Simulation summary

compound	space group	case	theory	excess relaxation volume of the pair over the two separated defects combined [Å3]	maximum displacement d_max of the host atoms [Å]	partial charge on ruthenium from Bader analysis [e]	shortest Ru-Cu interatomic distance [Å]	off-center displacement of Ru [Å]	partial charge on chlorine from Bader analysis [e]
Cu	Fm-3m	Ru-Cl pair (Ru on Cu's site and Cl on Cu's site), 108-site supercell, 3.86 Å apart, on lattice sites 3.57 Å apart, sharing 4 host neighbours	r²SCAN	0.2	0.11	-0.28	2.55	0.03	-0.60